RPBE on rescaled r2SCAN geometries predicts that (111) cleavage through a layer of substitutional Mn on Rh sites in cubic rhodium (Rh) in Fm-3m, no. 225 (manganese sheet concentration 4.0/nm², equivalent to 1 in every 4 primitive planar cells, neutral supercell, split at an interlayer distance of 2.19 Å) (remark: not checked against measurements) has a rigid ΔW_sep per Mn atom (doped minus pure crystal) of -0.03 eV, a maximum traction under rigid separation (estimated at the r2SCAN peak-traction opening) of 28.6 GPa and a relative change in cohesive strength vs. the pure crystal (estimated at the r2SCAN peak-stress separation) of -4.1 %. RPBE on rescaled r2SCAN geometries predicts that (10-10) cleavage through a layer of substitutional Mn on Ta sites in hexagonal tantalum nitride (TaN) in P-6m2, no. 187 (WC-type structure, 2.95 Mn per nm² or 1 per 4 primitive surface cells, neutral cell, cleaved between planes 1.70 Å apart, N-terminated on one side and Ta-terminated on the other) (remark: not checked against measurements; may be of another magnetic state) has a rigid ΔW_sep per Mn atom (doped minus pure crystal) of -2.09 eV, a maximum traction under rigid separation (estimated at the r2SCAN peak-traction opening) of 44.2 GPa and a relative change in cohesive strength vs. the pure crystal (estimated at the r2SCAN peak-stress separation) of -20.1 %.